We ran LAK on r²SCAN geometries on an In atom (bonded to 5 O at 2.10 to 2.22 Å) in amorphous InGaZnO4 of low density (5.53 g/cm³) (defect-free, quenched sample 8) (remark: such values missed their lab check, which had only other elements; a learned potential made the glass) and found that its quadrupole coupling constant C_Q of ¹¹⁵In is -147 MHz.